Computed values

r2SCAN meta-GGA predicts that HfPtBi (space group I4mm) (remark: doubtful: it includes the strain energy of another functional's geometry) has a heat of formation of -0.51 eV/atom.
SevenNet-0 (machine-learned potential) predicts that the point defect Hᵢ (q = 0) in spinel CdIn₂O₄ (space group Fd3̄m) (vs. pure elements, 28 atoms/cell) has a formation enthalpy of 0.21 eV.
SevenNet-l3i5 (machine-learned potential) gives a Mn₃Al(110) slab (space group Fm3̄m) (film 8.1 angstroms in thickness) (remark: not the ground state) a γ_surf of 1.62 J/m^2.
r2SCAN meta-GGA gives a neutral N vacancy (next to 6 Ti) in Ti2VCN2 (space group P3m1) (24-atom cell, from the pure elements) (remark: doubtful: it includes the strain energy of another functional's geometry) a formation enthalpy of 3.05 eV.
PET-MAD-S 1.6 (machine-learned potential) predicts that a sheet of TaAsBr (space group R3m) (1 layer) (remark: doubtful: it includes the strain energy of another functional's geometry) has a heat of formation of -0.48 eV/atom.
DFT (PBEsol) predicts that the (10-10) surface of Sn3SSe2 (space group P-3m1) (10.8 Å film) has a calculated E_gap of 0.21 eV.
DFT-LDA gives a CdHgS₂(112̄0) slab (space group P3m1) (film 4.2 angstroms in thickness) an ionisation energy of 6.17 eV.
DFT (PBEsol) predicts that BiOI (space group Pnma) has a conduction-band effective mass of 0.45 m_0.
DFT (PBE) predicts that the point defect Cu_Ta (q = 0) in sulvanite-type Cu₃TaSe₄ (vs. pure elements, 32 atoms/cell) has a formation enthalpy of 4.06 eV.
DFT-LDA predicts that a freestanding sheet of TiZrTe₄ (space group P2/m) (2L) has a calculated E_gap of 0.00 eV.
PET-OMAD-S (machine-learned potential) gives the point defect Vac_Ge (q = 0) (site 6 of 6) in SnSiGe₂ (space group Pm) (vs. pure elements, 24 atoms/cell) a formation enthalpy of 1.46 eV.
DFT (PBE) predicts that a Ga₂Al₂GeO₈(001) slab (space group C2/m) (film 15.2 angstroms in thickness) has an ionisation energy of 6.65 eV.
r2SCAN+D3(BJ) gives a freestanding sheet of TlGaSeTe (space group R3m) (1 layer thick) (remark: doubtful) an ionisation energy of 5.27 eV.
r2SCAN meta-GGA gives HfVS4 (space group C2/m) (remark: doubtful: it includes the strain energy of another functional's geometry) a heat of formation of -1.35 eV/atom.
DFT (PBE) gives the point defect Vac_Na (q = 0) in NaLiNb₂O₆ (space group R3) (calculated in a cell of 40 atoms) (remark: doubtful: the moment doesn't fit the electron count, so bands are partly filled on this k-mesh) a total spin moment ms of the cell of 0.897 μ_B and a highest spin magnetic moment among all atomic sites of 0.057 μ_B.
r2SCAN+D3(BJ) gives AlGa₃As₃P (space group R3m) a ΔE_mix vs. P4̄3m AlGa₃P₄ and P4̄3m AlGa₃As₄ of 4.977 meV/atom.
DFT (PBEsol) predicts that a Ti₃MoCN(010) slab (space group Imm2) (film 6.3 angstroms in thickness) has a calculated E_gap of 0.00 eV.
PBE+D3 gives a freestanding sheet of Sb₂S₃ (space group R3̄m) (1 layer thick) a calculated E_gap of 0.78 eV. As measured, bulk Sb2S3 (orthorhombic, Pnma) has a band gap of 1.72 eV (298 K, direct).
MACE-MPA-0 (machine-learned potential) predicts that Ta₂NbN₃ (space group Ima2) has a cell volume per atom of 11.4 Å³ per atom.
DFT (PBEsol) predicts that a CaCd₂As₂(112̄0) slab (space group P3̄m1) (film 8.7 angstroms in thickness) has a γ_surf of 0.72 J/m^2.
WC predicts that the point defect Vac_P (q = 0) (next to 3 Al and 1 Ga) in InGaAlP₃ (space group P3m1) (calculated in a cell of 36 atoms) (remark: doubtful) has a total spin moment ms of the cell of 0.334 μ_B and a highest spin magnetic moment among all atomic sites of 0.026 μ_B.
DFT-LDA gives a neutral Cu vacancy (site 2 of 2) in Cu2ZnSnS4 (space group I-4) (32-atom cell, from the pure elements) a formation enthalpy of 0.93 eV.
PET-OMat-S (machine-learned potential) gives the point defect Vac_As (q = 0) in RhNiAs (space group P4/nmm) (vs. pure elements, 24 atoms/cell) a formation enthalpy of 2.98 eV.
DFT (PBE) predicts that B₃P₂N (space group Cmc2₁) has a heat of formation of -0.39 eV/atom.
PBE+D3(BJ) predicts that a freestanding sheet of TaSSe (space group R3m) (3L) has a cleavage energy of 0.59 J/m^2.
BLYP predicts that a sheet of Sb3GaSe2S2Te2 (remark: doubtful) has a conduction band minimum below the vacuum level of 4.33 eV.
DFT (PBEsol) predicts that the point defect Vac_Rb (q = 0) in vacancy-ordered double perovskite Rb₂WCl₆ (space group Fm3̄m) (vs. pure elements, 36 atoms/cell) has a formation enthalpy of 2.77 eV.
PET-OMAD-S (machine-learned potential) gives a GeSi₃C₃Sn(112̄0) slab (space group P3m1) (film 5.1 angstroms in thickness) a γ_surf of 1.31 J/m^2.
MACE-MPA-0 (machine-learned potential) predicts that Li₄Ag₂InBi (space group R3m) has a K0 of 35 GPa.
r2SCAN+rVV10 predicts that TiSeS (space group P3̄m1) has an electronic density of states near the Fermi level (within about 0.4 eV) of 0.234 states/eV per atom.
DFT (PBEsol) predicts that Mg₄SnSiO₈ (space group F4̄3m) has a conduction-band effective mass of 0.33 m_0.
r2SCAN meta-GGA predicts that the point defect Heᵢ (q = 0) in Sc₂BC₂ (space group I4/mmm) (calculated in a cell of 25 atoms) has an electronic density of states near the Fermi level (within about 0.4 eV) of 0.311 states/eV per atom.